formula & space group & case & method & remark & result \\
\hline
Ca-La-Ni-Cu compound CaLaNiCu & Amm2 & (110) surface, 4.3 Å film & optPBE-vdW & - & density of states within about 0.2 eV of the Fermi level 1.026 states/eV per atom \\
ZrCu3 & P63/mmc & (0001) surface, 8.4 Å film & HISS & - & density of states within about 0.2 eV of the Fermi level 0.604 states/eV per atom \\
Au13Ag3 & Amm2 & neutral Au vacancy (site 1 of 7), 32-atom cell & r²SCAN & - & mean outward shift of the defect site's first shell of neighbours -0.057 Å; largest shift of a host atom 0.080 Å \\
Ti-Mo-Ni-Al compound TiMoNi$_2$Al$_4$ & Pmm2 & neutral Mo on the Ti site, 32-atom cell, from the pure elements & BLYP & doubtful: it includes the strain energy of another functional's geometry & formation energy 0.5 eV \\
PtNi3 & R-3m & (11-20) surface, 3.9 Å film & PBEsol+DMFT & - & calculated band gap 0.0 eV \\
Ru-Fe-Ir compound Ru$_4$FeIr$_4$ & I4/mmm & (110) surface, 11.3 Å film & HSE06 & - & net magnetic moment 0.7 μB per atom \\
Ir-Co-Pt-Al compound IrCoPtAl & P4mm & - & PBEsol & - & density of states within about 0.4 eV of the Fermi level 0.824 states/eV per atom; spin polarisation near the Fermi level -43.40 %; largest spin moment on one atom 1.898 μB \\
ordered Hg$_{0.5}$Zn$_{0.5}$Te & I-42d & - & PBEsol & - & shear modulus (Hill average) 18.61 GPa; Young's modulus (Hill average) 49.22 GPa; elastic constant C11 61.77 GPa; elastic constant C12 38.67 GPa; elastic constant C13 38.42 GPa; elastic constant C33 60.91 GPa \\